First-principles data

| crystal | symmetry | case | functional | result |
|---|---|---|---|---|
| orthorhombic MgZnO<sub>2</sub> | C222, no. 21 | V<sub>Zn</sub><sup>0</sup> (site 1 of 2), 24-atom cell, from the pure elements | HSE06 | defect formation energy 6.45 eV |
| CaMg5Ag2 | Immm | (010) surface, 8.7 Å film | HSE06 | electron work function 3.25 eV |
| tetragonal FePdAl<sub>2</sub> | P4/mmm, no. 123 | - | PBEsol | a-axis lattice constant 2.932 angstrom; c lattice constant 5.881 angstrom; theoretical density 7.102 g/cc; nearest-neighbor distance averaged over all atoms 2.500 angstrom; smallest interatomic separation 2.456 angstrom |
| rhombohedral GdZnPO | R-3m, no. 166 | (11-20) surface, 3.9 Å film | HSE06 | calculated energy gap 2.54 eV |
| monoclinic ZnSnPSb | Cc, no. 9 | - | HSE06 | calculated energy gap 0.87 eV |
| cubic ZrSc<sub>3</sub>Co<sub>8</sub>Al<sub>4</sub> | Pm-3m, no. 221 | - | r2SCAN | near-Fermi-level density of states (DOS, window half-width ≈ 0.4 eV) 0.452 states/eV per atom; arithmetic mean of the Voigt and Reuss shear moduli 79.78 GPa; polycrystalline Young's modulus (Hill) 201.5 GPa; single-crystal elastic constant C11 231.8 GPa; single-crystal elastic constant C12 96.67 GPa; single-crystal elastic constant C44 89.13 GPa |
| rhombohedral Al<sub>27</sub>CuNi<sub>17</sub> | R3m, no. 160 | - | mBEEF | near-Fermi-level density of states (DOS, window half-width ≈ 0.4 eV) 0.259 states/eV per atom |
| CaIrSn | - | (100) surface slab, about 11 Å thick (on the ordered crystal's own axes), with Sr for the outermost Ca | PBEsol | near-Fermi-level density of states (DOS, window half-width ≈ 0.2 eV) 0.579 states/eV per atom |